DFT results

Task: estimate the r2SCAN+rVV10 result for C12H13BN8 (P21, no. 4).
Answer: average partial charge on carbon by Bader partitioning 0.60 e, average partial charge on hydrogen by Bader partitioning 0.15 e, average partial charge on boron by Bader partitioning 2.32 e and average partial charge on nitrogen by Bader partitioning -1.44 e

Q: What does r2SCAN+rVV10 give for C12H18Cl2N2O2 (P-1, no. 2)?
A: The average partial charge on carbon by Bader partitioning is 0.20 e, the average partial charge on hydrogen by Bader partitioning is 0.24 e, the average partial charge on oxygen by Bader partitioning is -1.25 e, the average partial charge on nitrogen by Bader partitioning is -1.33 e and the average partial charge on chlorine by Bader partitioning is -0.78 e.

Q: What does r²SCAN give for Zr2Ti2Zn (C2/c, no. 15)?
A: The average partial charge on zirconium by Bader partitioning is 0.33 e, the average partial charge on titanium by Bader partitioning is 0.38 e and the average partial charge on zinc by Bader partitioning is -1.41 e.

Task: estimate the r²SCAN result for MoCrB2 (I41md, no. 109).
Answer: average partial charge on molybdenum by Bader partitioning 0.72 e, average partial charge on chromium by Bader partitioning 0.87 e and average partial charge on boron by Bader partitioning -0.80 e

Task: estimate the r2SCAN+rVV10 result for Y5C2I9 (P21/c, no. 14).
Answer: average partial charge on yttrium by Bader partitioning 1.86 e, average partial charge on carbon by Bader partitioning -1.54 e and average partial charge on iodine by Bader partitioning -0.69 e

Q: What does r2SCAN+rVV10 give for NiSe4S2Br2 (P-1, no. 2)?
A: The average partial charge on nickel by Bader partitioning is 0.56 e, the average partial charge on selenium by Bader partitioning is 0.18 e, the average partial charge on sulfur by Bader partitioning is -0.21 e and the average partial charge on bromine by Bader partitioning is -0.44 e.

Q: What does r²SCAN give for YPd7Sn2 (I4/mmm, no. 139)?
A: The average partial charge on yttrium by Bader partitioning is 1.75 e, the average partial charge on palladium by Bader partitioning is -0.47 e and the average partial charge on tin by Bader partitioning is 0.76 e.

Q: What does r2SCAN+rVV10 give for C12H20Cl2PtS2 (P21/c, no. 14)?
A: The average partial charge on platinum by Bader partitioning is 0.43 e, the average partial charge on carbon by Bader partitioning is -0.02 e, the average partial charge on hydrogen by Bader partitioning is 0.04 e, the average partial charge on sulfur by Bader partitioning is 0.03 e and the average partial charge on chlorine by Bader partitioning is -0.53 e.

Task: estimate the r²SCAN result for Sc3Ni2In4 (P-6, no. 174).
Answer: average partial charge on scandium by Bader partitioning 1.49 e, average partial charge on nickel by Bader partitioning -1.20 e and average partial charge on indium by Bader partitioning -0.51 e

Q: What does r²SCAN give for YNi5Si3 (Pnma)?
A: The average partial charge on yttrium by Bader partitioning is 1.72 e, the average partial charge on nickel by Bader partitioning is -0.42 e and the average partial charge on silicon by Bader partitioning is 0.13 e.

Q: What does r2SCAN+rVV10 give for Cs3RbK4I8 (R-3m, no. 166)?
A: The average partial charge on cesium by Bader partitioning is 0.80 e, the average partial charge on rubidium by Bader partitioning is 0.83 e, the average partial charge on potassium by Bader partitioning is 0.83 e and the average partial charge on iodine by Bader partitioning is -0.82 e.

Task: estimate the r²SCAN result for LiAcPt2Ge2 (P-3m1, no. 164).
Answer: average partial charge on lithium by Bader partitioning 0.87 e, average partial charge on actinium by Bader partitioning 1.81 e, average partial charge on platinum by Bader partitioning -1.38 e and average partial charge on germanium by Bader partitioning 0.04 e

Q: What does r²SCAN give for Zr6C2N (P-31m)?
A: The average partial charge on zirconium by Bader partitioning is 1.07 e, the average partial charge on carbon by Bader partitioning is -2.23 e and the average partial charge on nitrogen by Bader partitioning is -1.94 e.

Q: What does r2SCAN+U give for SrNi2V2O8 (I41cd)?
A: The average partial charge on strontium by Bader partitioning is 1.69 e, the average partial charge on nickel by Bader partitioning is 1.39 e, the average partial charge on vanadium by Bader partitioning is 2.26 e and the average partial charge on oxygen by Bader partitioning is -1.13 e.

Task: estimate the r²SCAN result for zirconium titanate (ZrTiO4) (P21212, no. 18).
Answer: average partial charge on zirconium by Bader partitioning 2.69 e, average partial charge on titanium by Bader partitioning 2.38 e and average partial charge on oxygen by Bader partitioning -1.27 e

Q: What does r²SCAN give for Ca2Pt2In (Immm, no. 71)?
A: The average partial charge on calcium by Bader partitioning is 1.39 e, the average partial charge on platinum by Bader partitioning is -1.44 e and the average partial charge on indium by Bader partitioning is 0.11 e.